Calculated properties

gaseous RhS2, name: rhodium disulfide by binary-encounter-Bethe (BEB) theory on G0W0 levels//ωB97X-D3(BJ) (remark: not checked against measurements; a ground state's spin is unsure; a species has a lower, rearranged form) => Maxwellian electron-impact ionization rate coefficient at Te = 2 eV 7.4e-16 m³/s, Maxwellian electron-impact ionization rate coefficient at Te = 3 eV 5e-15 m³/s, Maxwellian electron-impact ionization rate coefficient at Te = 5 eV 2.7e-14 m³/s, Maxwellian electron-impact ionization rate coefficient at Te = 10 eV 1.2e-13 m³/s
second saddle point along the reaction path for Zn–Te bond rupture by H3PO4 in water-solvated Zn(OH)(H2O)2-TeH (cluster model for ZnTe), 3 further explicit waters, etchant at 1 mol/L, a path on which the metal first binds the new group; at this point: Zn-Te breaks by B3LYP-D4/C-PCM => interatomic distance r(Zn-Te) for the bond to the departing group 3.563 Å, unsigned wavenumber of the imaginary mode 42 1/cm
the second transition state in the aqueous cleavage of the Si-N bond of Si(NH2)2-NH in the ring Si(NH2)2NH(SiH2NH) (a cluster model of silicon nitride) by water (helped by H3PO4), 3 further explicit waters, etchant at 1 mol/L, associative path; at this point: H transfer by B3LYP-D4/C-PCM => interatomic distance r(Si-N) for the bond to the departing group 1.852 Å, unsigned wavenumber of the imaginary mode 321 1/cm
cassiterite (stannic oxide), zinc incorporated on the tin sublattice (ZnSn), charge +2, spin 2, about C2v symmetry, nucleus: Sn with 6 O at 2.01 to 2.16 Å, 2.16 Å from the atom with the most spin, mean of 2 alike by r²SCAN on HSE06 geometries (remark: a lower, rearranged state exists) => net spin within the atom's Voronoi cell -0.008 electrons
near-interface V_O, SiO2 on the polar faces of GaN, 1.1 Å into the amorphous SiO2 from interface 2, the N face, (000-1), of GaN against SiO2, total charge 0, reaction: Si-Si + HF → Si-F + H-Si by HISS (remark: one path at one site in one model; more than one step, with one saddle converged; not checked against measurements) => forward reaction barrier 2.13 eV, reverse energy barrier 2.12 eV
H/Si0.5Ge0.5(100)-(2×1) with two H per dimer (one on each atom), band of the rock of CH2 bonded to C and N (mixed with the rock of CH3 bonded to C; 2 modes per cell) at the reacting site after the step Si-H* + Hf(NEtMe)4 → Si-Hf(NEtMe)3* + HNEtMe, supercell cross-section 1.2 nm² by r²SCAN+rVV10 (remark: one random arrangement of the alloy; the product may have lower forms) => intensity-weighted centroid of the harmonic frequencies 803 1/cm, harmonic vibrational frequency upon H-to-D isotopic substitution 594 1/cm
CoAl (cobalt monoaluminide) (#221), pure shear stress on the (112) plane in the [-1-11] direction by DFT (r2SCAN) => true (Cauchy) shear stress when sheared by 1.4% 1.66 GPa, true (Cauchy) shear stress when sheared by 3.5% 3.85 GPa, true (Cauchy) shear stress when sheared by 7% 6.87 GPa, true (Cauchy) shear stress when sheared by 10.5% 9.28 GPa, true (Cauchy) shear stress when sheared by 14% 11.2 GPa, true (Cauchy) shear stress when sheared by 17.5% 12.6 GPa
rhombohedral lanthanum aluminum oxide, silver incorporated on the aluminum sublattice (AgAl) by hybrid DFT (HSE06) => shortest Ag–O bond length, q = -1 2.08 Å, off-centre displacement of the Ag atom at charge -1 0.00 Å, shortest Ag–O bond length, q = -2 2.09 Å, off-centre displacement of the Ag atom at charge -2 0.43 Å